* GaB2P3 in #156, neutral vacant P site (site 6 of 6), 48-atom simulation cell, with respect to the elemental phases: r²SCAN E_form 4.6 eV
* Al7P2As3Sb2 in #160, neutral P on the Sb site (site 2 of 2), 56-atom simulation cell, with respect to the elemental phases: SevenNet-0 (machine-learned potential) E_form -1.1 eV
* Pd4AuIn3 in #123, neutral Au on the In site (site 2 of 3), 32-atom simulation cell, with respect to the elemental phases: HSE06 (remark: doubtful: it includes the strain energy of another functional's geometry) E_form 0.9 eV
* InGa5P6 in #146, neutral P self-interstitial, 24-atom simulation cell, with respect to the elemental phases: HSE06 (remark: doubtful: it includes the strain energy of another functional's geometry) E_form 3.3 eV
* IrPd3 in #139, neutral Ir on the Pd site (site 1 of 2), 32-atom host supercell, Ir-rich regime: HSE06 (remark: doubtful: it includes the strain energy of another functional's geometry) E_form 0.4 eV
* Zr4Ti3N7 in #2, neutral Zr on the Ti site (site 1 of 2), 28-atom simulation cell, with respect to the elemental phases: rMS-RPBEl (remark: doubtful: it includes the strain energy of another functional's geometry) E_form 0.0 eV
* TaNb3W3Mo in #160, neutral Mo on the Nb site (next to 6 Nb and 2 W), 32-atom simulation cell, with respect to the elemental phases: r2SCAN+SOC E_form -0.3 eV
* Pb5S2Se3 in Immm, neutral Se vacancy (site 1 of 2), 30-atom cell, from the pure elements: HSE06 (remark: doubtful: it includes the strain energy of another functional's geometry) E_form 2.4 eV
* Ga2Al2P3Sb in #38, neutral vacant P site (site 2 of 2), 32-atom simulation cell, with respect to the elemental phases: BLYP+D3(BJ) (remark: doubtful: it includes the strain energy of another functional's geometry) E_form 4.1 eV
* RhAuCu14 in #38, neutral vacant Cu site (site 7 of 7), 48-atom simulation cell, with respect to the elemental phases: SevenNet-0 (machine-learned potential) E_form 0.9 eV
* AgCu7 in #10, neutral vacant Ag site, 32-atom host supercell, Cu-rich regime: PET-OMat-S (machine-learned potential) E_form 1.0 eV
* SrW2O6 in #12, neutral vacant W site, 27-atom simulation cell, with respect to the elemental phases: PBEsol E_form 0.4 eV
* Y2RuPt3Ga4 in #115, neutral vacant Ga site (site 1 of 3), 30-atom simulation cell, with respect to the elemental phases: PET-OMAD-S (machine-learned potential) E_form 1.6 eV
* NbWS3Se, neutral Se on the S site (site 2 of 3) in a sheet, 36-atom simulation cell, with respect to the elemental phases: r2SCAN+SOC (remark: doubtful: it includes the strain energy of another functional's geometry) E_form 0.4 eV
* Sc5Ir6Sn in #12, neutral B at an interstitial site, 24-atom simulation cell, with respect to the elemental phases: r²SCAN E_form 2.0 eV
* Sr2MgPd4Sb3 in #115, neutral vacant Sb site (4-fold site), 30-atom simulation cell, with respect to the elemental phases: PET-MAD-S 1.6 (machine-learned potential) (remark: doubtful: the cell's symmetry or starting geometry may have kept it from a lower structure) E_form 3.5 eV
* RuRhAl2 in Fm-3m, neutral Ru vacancy, 32-atom cell, from the pure elements: r2SCAN-L (remark: doubtful: it includes the strain energy of another functional's geometry) E_form 1.5 eV
* WMoGeSi3 in #123, neutral vacant Si site (next to 4 Ge, 1 Mo, 1 Si and 4 W), 48-atom simulation cell, with respect to the elemental phases: HSE06 (remark: doubtful: it includes the strain energy of another functional's geometry) E_form 2.5 eV
* Au4AgCu2 in #55, neutral Cu on the Ag site, 28-atom simulation cell, with respect to the elemental phases: PBEsol E_form 0.3 eV
* ZrNi4Cu in #216, neutral Cu on the Zr site, 24-atom simulation cell, with respect to the elemental phases: r2SCAN+SOC E_form 4.0 eV
* Ga2Al3As4Sb in Imm2, neutral Al vacancy (site 1 of 3), 30-atom cell, from the pure elements: PET-MAD-S 1.6 (machine-learned potential) E_form 4.2 eV
* MgHgZn2Te4 in #156, neutral vacant Zn site (site 1 of 2), 32-atom simulation cell, with respect to the elemental phases: PBEsol (remark: doubtful) E_form 2.0 eV
* AuCu7Sn8 in P-3m1, neutral Cu vacancy (site 4 of 4), 48-atom cell, from the pure elements: HSE06 (remark: doubtful: it includes the strain energy of another functional's geometry) E_form 0.6 eV
* MgZnSeTe in #160, neutral vacant Te site, 28-atom simulation cell, with respect to the elemental phases: r²SCAN E_form 2.9 eV